{"formula": "solid Y(C12H24N3)3 (C12H24N3 has SMILES CC(C)N=C([N-]C(C)C)N1CCCCC1)", "case": "molecular crystal, space group P-1, 2 formula units per primitive cell, hypothetical packing copied from the Ce analogue", "xc": "rev-vdW-DF2", "mean Y-N bond length [Å]": 2.384, "shortest intermolecular hydrogen–hydrogen contact distance [Å]": 2.21, "shortest intermolecular C···H distance [Å]": 2.78, "shortest intermolecular carbon–carbon contact distance [Å]": 3.51}